Pt<sub>i</sub> diffusion in hexagonal TaB<sub>2</sub> (space group P6/mmm) was studied in RPBE on r2SCAN geometries (remark: not checked against measurements), where its migration barrier (within the (001) plane) equals 4.32 eV, its upper bound on the migration barrier (in all three dimensions) equals 5.01 eV, its solution energy at the highest saddle (against bulk Pt) equals 10.48 eV, its energy of the true interstitial above the lowest form, where it takes a host atom's site equals 4.84 eV and its migration barrier as a true interstitial, never resting on a host atom's site equals 0.10 eV. Vacancy-mediated yttrium diffusion in orthorhombic TiSi<sub>2</sub> (space group Fddd) (on Ti's site, paired with a vacancy of Ti, axes a < b < c) was studied in PBEsol on r2SCAN geometries (remark: not checked against measurements; an upper bound; activation energies built on it missed their lab check), where its migration barrier (along [10-1]) equals 3.98 eV, its upper bound on the migration barrier (in all three dimensions) equals 3.98 eV and its top of the highest hop in which the guest moves (above the lowest guest-vacancy pair) equals 3.50 eV.